First-principles data

DFT-r2SCAN gives an O atom (bonded to 1 In and 2 Ga; 3.98 Å from the defect) at interstitial H (charge -1; as H on metal; nearest metals Ga at 1.7 Å, Zn at 1.7 Å, Ga at 3.0 Å, In at 3.3 Å and Ga at 3.4 Å) in InGaZnO4 with an amorphous structure (remark: such values missed their lab check; a learned potential made the glass; the structure isn't a minimum in HSE06; usually not the lowest form at this charge) a C_Q(¹⁷O) of 4.53 MHz and an EFG tensor asymmetry of 0.31.